DFT results

Within DFT-PBEsol, a (111) slab of CaF2-type CoSi$_2$ (9.2 Å thick layer) is found to have a mean nearest-neighbour (NN) spacing of 2.286 Å, a geometric slab thickness excluding atomic radii of 7.516 Å and a shortest nearest-neighbor distance of 2.267 Å.

A sheet of AuBr [P42/ncm] (2 layers) was studied in DFT (LDA) (remark: doubtful), where its harmonic mean of the directional hole effective masses equals 0.696 m0.

Within DFT (LDA), a free-standing 2D crystal of ZrTiSe$_3$Te [Pm, No. 6] (2-layer stack) (remark: doubtful) is found to have a work function of 5.35 eV.

Within DFT-PBE, a (010) slab of TaNb$_3$Ru$_4$ [Cmmm, No. 65] (6.0 Å thick layer) is found to have a mean nearest-neighbour (NN) spacing of 2.620 Å, a geometric slab thickness excluding atomic radii of 5.166 Å and a shortest nearest-neighbor distance of 2.583 Å.

Within DFT-PBEsol, a free-standing 2D crystal of Ge$_4$SSe$_3$ is found to have a VBM depth below vacuum of 4.31 eV.

MgZnO$_2$ [Cm, No. 8] was studied in HSE06@PBE, where its calculated energy band gap equals 3.58 eV. As measured, Mg0.5Zn0.5O (alloy) has a band gap of 4.5 eV (film, metastable solid solution).

The (111) surface of NiSi2 [Fm-3m] (15.6 Å film) was studied in PW91, where its work function equals 4.63 eV. In experiments on NiSi2 (Fm-3m), the work function is 5.03 eV.

Within PBEsol+D3(BJ), a free-standing 2D crystal of InGaSe$_2$ [R3m, No. 160] (1-layer-thick film) (remark: doubtful) is found to have an electron affinity of 4.28 eV.